DFT results

Compound  Symmetry  Case  Functional  Remark  Result
CrTiHfN3 (chromium titanium hafnium nitride)  P3m1, No. 156  neutral vacant Hf site, calculated in a cell of 24 atoms  PBEsol+DMFT  not the ground state  maximum long-time d-shell magnetic moment in the paramagnetic phase 2.645 μB; maximum equal-time d-shell moment 2.932 μB
(100)-oriented intermetallic ThZn4 surface  I4/mmm, No. 139  4.2 Å thick film  HSEsol  -  calculated VBM–CBM gap 0.0 eV
(100)-oriented Ag2CdSiTe4 surface  I-42m, No. 121  12.5 Å thick film  r2SCAN  -  E_vac − E_CBM 4.6 eV
MgHg3SeTe3  R3m  (11-20) surface, 11.3 Å film  MS-PBEl  -  valence band maximum below the vacuum level 5.1 eV
Cu2GeS3  Imm2, No. 44  substitutional Br impurity at the S site (next to 2 Cu and 2 Ge), 1 out of 15  HSE06  -  density of electronic states g(E) within roughly 0.4 eV on either side of the Fermi level 0.101 states/eV per atom
intermetallic MnFe3Co3Pt  P4mm, No. 99  substitutional Cu impurity at the Mn site, 1 out of 4  PBEsol  not the ground state  lattice parameter a 3.570 Å; c lattice constant 7.276 Å; mean dopant–neighbour distance over the 12 closest atoms 2.583 Å; relative change in mean atomic volume -0.093 %
Li2HgBr4 (lithium mercury bromide)  I-42m, No. 121  neutral Hg-on-Li antisite, calculated in a cell of 35 atoms  HISS  -  calculated widest band gap in the vicinity of the Fermi level 2.399 eV; calculated energy separation between the highest filled and lowest empty states 0.996 eV; cell spin magnetic moment 1 μB; maximum spin magnetic moment on a single atom 0.386 μB
NiF4 (nickel fluoride)  P-1, No. 2  substitutional O impurity at the F site (3-fold site), 1 out of 28  HSE06  -  calculated energy separation between the highest filled and lowest empty states 2.879 eV; cell spin magnetic moment 15 μB; maximum spin magnetic moment on a single atom 1.839 μB
Cd7HgS7Se  Cm  neutral S vacancy (site 4 of 5), 32-atom cell, from the pure elements  r2SCAN  -  ΔEf 3.0 eV
(10-11)-oriented hexagonal FeGe surface  P6/mmm, No. 191  7.7 Å thick film  HSE06  -  density of electronic states g(E) within roughly 0.2 eV on either side of the Fermi level 0.260 states/eV per atom; degree of spin polarisation around EF -8.23 %; maximum spin magnetic moment on a single atom 2.757 μB
HfZr7N8O4  Imm2, No. 44  -  MS-B86bl  -  calculated VBM–CBM gap 1.9 eV
V2CrGaO6 (vanadium chromium gallium oxide)  R3, No. 146  neutral vacant vanadium site (site 2 of 2), 40 atoms per supercell, pure elements as reference  HSE06  doubtful: it includes the strain energy of another functional's geometry  ΔEf 5.6 eV
HfNb2TiO8  Cmm2  -  LDA  -  density of electronic states g(E) within roughly 0.4 eV on either side of the Fermi level 0.583 states/eV per atom; degree of spin polarisation around EF 17.83 %; maximum spin magnetic moment on a single atom 0.426 μB
Hf3ZrS5Se3  P3m1, No. 156  substitutional Lu impurity at the Hf site (site 2 of 3), 1 out of 9  r²SCAN+D3(BJ)  -  energy of substitution 0.4 eV
Pt3SnSeS7  Cm  neutral S vacancy (site 4 of 7), 24-atom cell, from the pure elements  PET-MAD-S 1.6+D3(BJ) (machine-learned potential)  -  ΔEf 2.8 eV
intermetallic FeRhPdZn  F-43m, No. 216  -  PBEsol  -  compression modulus 198 GPa